Simulation summary

| Crystal | Symmetry | Method | Result |
|---|---|---|---|
| trigonal ZnNi2Se3 | #164 | r²SCAN | ρλ along the worst axis 51.6 ×10⁻¹⁶ Ω m² |
| 3R-niobium(IV) sulfide | - | r2SCAN+rVV10 | in-plane (ab) electron effective mass 2.1 m_e; electron effective mass along c 46 m_e |
| triclinic TlNpH2Cl8 | #2 | r2SCAN+rVV10 | formation enthalpy -1.36 eV/atom |
| rhombohedral CsTmS2 | #166 | r2SCAN+rVV10 | bulk-to-shear modulus ratio 1.62; longitudinal speed of sound 4.08 km s⁻¹; vt 2.37 km s⁻¹; mean acoustic wave velocity 2.63 km s⁻¹; Debye characteristic temperature 259 K; theoretical minimum κL 0.54 W m-1 K-1 |